Calculated properties

r2SCAN+rVV10 gives NiAuSn8Sb10 in Cmmm (remark: doubtful: it includes the strain energy of another functional's geometry) a ΔEf of 0.06 eV/atom.
HSE06 hybrid DFT gives PtNi3(11-20) in R-3m (film 6.5 angstroms in thickness) a net spin moment of 0.84 μB/atom.
r2SCAN meta-GGA gives BiMnSe3(010) in P21/m (film 5.5 angstroms in thickness) (remark: doubtful: it includes the strain energy of another functional's geometry) a specific surface energy of 0.28 J/m2.
r2SCAN meta-GGA predicts that a Sb dopant on a Sn site (4-fold site) in Ba2Ag4Sn3Bi in P-4m2 (1 in every 12 substituted) has an a-axis length of 4.873 Å, a c-axis length of 11.59 Å, a mean dopant-site bond length (CN = 4) of 2.955 Å and a change in cell volume per atom of -0.001 %.